DFT results

| Crystal | Symmetry | System | Functional | Remark | Result |
|---|---|---|---|---|---|
| MoTiB2 | I41md | on the lattice of MoMnB2 | DFT (LDA) | - | electronic density of states near the Fermi level (within about 0.2 eV) 0.213 states/eV per atom |
| cubic AlF₃ | Pm-3m, no. 221 | -3% biaxial strain in the (001) plane | DFT-r2SCAN | - | effective mass of electrons 0.58 mₑ |
| ordered SbOCl₀.₅Br₀.₅ | - | free-standing 2D crystal, +4.8% uniaxial strain in its plane, at right angles to a shortest lattice vector | DFT-PBEsol | doubtful | E_strained − E_unstrained 7.663 meV/atom |
| Li2AsCl | P-6m2 | at 4 GPa | DFT-PBEsol | doubtful | electronic density of states near the Fermi level (within about 0.2 eV) 0.092 states/eV per atom |